DFT results

Formula & Space group & Case & observed & Method & Remark & Result \\
\hline
CaPd$_2$As$_2$ & No. 139 & -4.5% biaxial (001) strain at constant perpendicular cell length & unstrained CaPd2As2 (ThCr2Si2 type, collapsed tetragonal, I4/mmm): band gap = 0 eV (a metal, no gap) & PBEsol & - & theoretical band-gap energy 0.0 eV \\
ordered Ge$_{0.25}$Si$_{0.75}$O$_2$ & No. 10 & uniaxial [100] strain of -2.4% & - & rev-vdW-DF2 & - & strain energy 4.295 meV atom⁻¹; uniaxial stress (+ tensile, − compressive) -6.629 GPa \\
MoSe$_2$ & - & ultrathin sheet, uniaxial ΔL/L$_0$ = +2.4% along the in-plane direction orthogonal to a shortest lattice vector & - & PET-OMat-S (machine-learned potential) & without LO-TO splitting & highest-frequency Γ mode without LO–TO splitting 343 cm⁻¹ \\
Ti4VN5 & R-3m & +2.25% biaxial strain in the (11-20) plane & - & LDA & - & near-Fermi-level density of states (DOS, window half-width ≈ 0.2 eV) 0.495 states/eV per atom \\
AgGd$_2$Ge$_2$ & No. 127 & - & - & PET-OMat-S (machine-learned potential) & - & bulk modulus B$_0$ 69 GPa \\
CuIn & No. 164 & at the lattice parameters of AuIn & - & r²SCAN & - & near-Fermi-level density of states (DOS, window half-width ≈ 0.2 eV) 0.394 states/eV per atom \\
Cd$_3$In$_2$O$_6$ & No. 160 & - & - & SevenNet-0 (machine-learned potential) & - & single-crystal elastic constant C44 21.77 GPa \\
AgBiSeTe & R3m & - & - & rSCAN & - & reciprocal of the direction-averaged inverse hole effective mass 0.288 m_0 \\